Task: estimate the transition-state theory on RPBE//r2SCAN+rVV10 result for the etch step (*O)3Si(OH) + H2O(g) + H2O(g) → (*O)2Si(OH)2 + *OH + H2O(g) (H2O breaking the Si-O back bond, with a second H2O as the proton's relay) on hydroxylated α-cristobalite SiO2(101) surface with a single-silanol density of 4.9 OH/nm² (1.63 nm² supercell) (remark: r2SCAN+rVV10 missed its lab check on barriers; a higher saddle may lie on the way; the products lie above the transition state).
Answer: log10 k (k in s⁻¹) at 25 °C, starting from the adsorbed state -17.9, log10 k (k in s⁻¹) at 250 °C, starting from the adsorbed state -5.0 and log10 k (k in s⁻¹) at 600 °C, starting from the adsorbed state 1.9

Q: What does transition-state theory on rev-vdW-DF2//r2SCAN+rVV10 give for the reaction SnH2* → Sn* + H2(g) (elimination from an adsorbed fragment; the group's H leaves with one of its own H atoms) bridging neighbouring atoms of two dimers in one row (Ge and Ge) on 2×1-reconstructed Si(001) with a single atomic layer of Ge at the surface, otherwise H-saturated (2.36 nm² supercell) (remark: not checked against measurements)?
A: The log10 k (k in s⁻¹) at 400 °C is 3.6, the log10 k (k in s⁻¹) at 600 °C is 5.9, the log10 k (k in s⁻¹) at 800 °C is 7.3 and the log10 k (k in s⁻¹) at 1000 °C is 8.3.

Q: What does transition-state theory on rev-vdW-DF2//r2SCAN+rVV10 give for the reaction O-H* + TiCl4 → O-TiCl3* + HCl (first ligand exchange) on hydroxylated m-HfO2(-111) (2.3 terminal OH nm⁻², 2.3 bridging OH nm⁻²) (1.31 nm² supercell) (remark: r2SCAN+rVV10 missed its lab check on barriers; a lower path may exist)?
A: The log10 k (s⁻¹) for barrier crossing from the adsorbed state, 100 °C is 7.5, the log10 k (s⁻¹) for barrier crossing from the adsorbed state, 200 °C is 8.4, the log10 k (s⁻¹) for barrier crossing from the adsorbed state, 300 °C is 9.0 and the log10 k (s⁻¹) for barrier crossing from the adsorbed state, 400 °C is 9.4.

Task: estimate the transition-state theory on r2SCAN+rVV10 result for the reaction Si2H6(g) → SiH3* + SiH3* (dissociative adsorption) at the two atoms of one dimer (bare Si and bare Si) on H-terminated Si0.75Ge0.25(001)-(2×1) apart from the reaction site, pseudomorphically strained to Si (−1.0%) (2.36 nm² supercell) (remark: this method missed its lab check on barriers; one random arrangement of the alloy).
Answer: log10 k (s⁻¹) for barrier crossing from the adsorbed state, 800 °C 10.4 and log10 k (s⁻¹) for barrier crossing from the adsorbed state, 1000 °C 10.8

Task: estimate the transition-state theory on r2SCAN+rVV10 result for the etch step (*Si)2SiF2 + HF(g) + HF(g) → (*Si)SiF3 + *SiH + HF(g) (HF breaking the Si-Si back bond, with a second HF as the proton's relay; once the site has reacted with 1 HF) on Si(111) with one H on each top Si atom (1.15 nm² supercell) (remark: this method missed its lab check on barriers).
Answer: log10 k (k in s⁻¹) at 25 °C, starting from the adsorbed state -8.6, log10 k (k in s⁻¹) at 250 °C, starting from the adsorbed state 0.3 and log10 k (k in s⁻¹) at 600 °C, starting from the adsorbed state 5.1

Task: estimate the transition-state theory on rev-vdW-DF2//r2SCAN+rVV10 result for the reaction GeH4(g) → GeH3* + H* (dissociative adsorption; GeH3 goes to the Ga atom and H to the Si atom) at the two atoms of one dimer (bare Si and bare Ga) on clean Si(001) 2×1 (2.36 nm² supercell) (remark: r2SCAN+rVV10 missed its lab check on barriers).
Answer: log10 k (s⁻¹) for barrier crossing from the adsorbed state, 800 °C 11.1

Task: estimate the transition-state theory on rev-vdW-DF2//r2SCAN+rVV10 result for the reaction O-H* + HfCl4 → O-HfCl3* + HCl (first ligand exchange) on hydroxylated α-Al2O3(0001), with 5.1 terminal OH and 5.1 bridging OH per nm² (cell area 1.37 nm²) (remark: r2SCAN+rVV10 missed its lab check on barriers; a higher saddle may lie on the way; other bonds change too).
Answer: log10 k for the surface reaction of the adsorbed reactant (k in s⁻¹, 100 °C) -5.5, log10 k for the surface reaction of the adsorbed reactant (k in s⁻¹, 200 °C) -1.8, log10 k for the surface reaction of the adsorbed reactant (k in s⁻¹, 300 °C) 0.6 and log10 k for the surface reaction of the adsorbed reactant (k in s⁻¹, 400 °C) 2.3

Task: estimate the transition-state theory on r2SCAN+rVV10 result for the reaction Ge (adatom) + Al (top layer) → Ge (top layer) + Al (adatom) (an adatom's exchange into the top layer) on bare AlN(10-10) surface (1.23 nm² supercell) (remark: not checked against measurements).
Answer: log10 k (k in s⁻¹) at 1100 °C 3.9, log10 k (k in s⁻¹) at 1350 °C 5.3 and log10 k (k in s⁻¹) at 1600 °C 6.3

Task: estimate the transition-state theory on HSE06-D3(BJ)//r2SCAN+rVV10 with a CCSD(T) cluster correction result for the etch step (*N)2(*NH)SiF + HF(g) + HF(g) → (*N)2SiF2···*NH2 + HF(g) (HF adding across the Si-N back bond (to *NH), with a second HF as the proton's relay) on (0001)-oriented β-Si3N4 covered by OH and NH species at respective areal densities of 6.0 and 6.0 per nm² (cell area 1.50 nm²) (remark: r2SCAN+rVV10 missed its lab check on barriers; a higher saddle may lie on the way; the products lie above the transition state; the surface is metastable, as it has a lower form).
Answer: log₁₀ of the surface reaction rate constant k (s⁻¹) from the adsorbed state at 25 °C -4.5, log₁₀ of the surface reaction rate constant k (s⁻¹) from the adsorbed state at 250 °C 2.3 and log₁₀ of the surface reaction rate constant k (s⁻¹) from the adsorbed state at 600 °C 5.9

Q: What does transition-state theory on HSE06-D3(BJ)//r2SCAN+rVV10 give for the reaction Si2H6(g) → SiH3* + SiH3* (dissociative adsorption; SiH3 goes to the Si atom and SiH3 to the Sn atom) at the two atoms of one dimer (bare Si and bare Sn) on 2×1-reconstructed Si(001), otherwise H-terminated (2.36 nm² supercell) (remark: r2SCAN+rVV10 missed its lab check on barriers; one fragment hasn't reached its own site)?
A: The log10 k (s⁻¹) for barrier crossing from the adsorbed state, 800 °C is 10.3 and the log10 k (s⁻¹) for barrier crossing from the adsorbed state, 1000 °C is 10.6.

Task: estimate the transition-state theory on r2SCAN+rVV10 result for the reaction H* + H* → H2(g) (recombinative desorption) at the two atoms of one dimer (Ge-H and Ge-H) on 2×1-reconstructed Ge(001), otherwise Cl-terminated (2.56 nm² supercell) (remark: this method missed its lab check on barriers).
Answer: log10 k (k in s⁻¹) at 300 °C -4.4, log10 k (k in s⁻¹) at 400 °C -1.7 and log10 k (k in s⁻¹) at 500 °C 0.3

Task: estimate the transition-state theory on ωB97M-V//r2SCAN+rVV10 result for the reaction O-H* + O-SiH2Cl* → (O)2SiH2* + HCl (later ligand exchange; following O-H* + SiH2Cl2 → O-SiH2Cl* + HCl; the grafted Si is bonded to one O of the surface) on amorphous InGaZnO4 with 6.9 OH per nm² (1.16 nm² cell) (remark: r2SCAN+rVV10 missed its lab check on barriers; may be largely strain; one patch of a glass that a learned potential made).
Answer: log10 k (k in s⁻¹) at 100 °C 1.7, log10 k (k in s⁻¹) at 200 °C 3.7, log10 k (k in s⁻¹) at 300 °C 4.9 and log10 k (k in s⁻¹) at 400 °C 5.8